DFT results

Within PBEsol+DMFT, TaMoO4 (Cmmm, No. 65) is found to have a maximum PM-phase persistent d-shell moment of 1.121 μ_B, a highest instantaneous on-site magnetic moment of the d electrons of 1.946 μ_B and an effective mass enhancement of 2.198.
Within PBEsol+DMFT, Co substituting for Be in wurtzite BeO (P63mc) (1 in 36) is found to have a maximum PM-phase persistent d-shell moment of 2.824 μ_B and a highest instantaneous on-site magnetic moment of the d electrons of 2.854 μ_B.
Nb substituting for Al (NbAl) in L21 TiCo2Al (1 in 8) was studied in PBEsol+DMFT, where its maximum PM-phase persistent d-shell moment equals 0.411 μ_B and its highest instantaneous on-site magnetic moment of the d electrons equals 1.726 μ_B.
A neutral Ga-on-Pd antisite (GaPd) in Sr2PdGa3 (P-6m2, No. 187) (24-atom cell) was studied in PBEsol+DMFT, where its maximum PM-phase persistent d-shell moment equals 0.006 μ_B and its highest instantaneous on-site magnetic moment of the d electrons equals 0.602 μ_B.